## Mg2CdZnTe4 [Cm, no. 8], Sb_Te (next to 2 Cd, 1 Mg and 1 Zn), 1 in every 16 substituted
optPBE-vdW results
remark: doubtful
net spin moment of the cell: 0.111 μB
largest spin moment on one atom: 0.024 μB

## Na3Ca2BiO6 [Fddd, no. 70], neutral V_Ca, supercell of 24 atoms
PBEsol+SOC results
net spin moment of the cell: 2 μB
largest spin moment on one atom: 0.311 μB
largest orbital moment on one atom, in size: 0.005 μB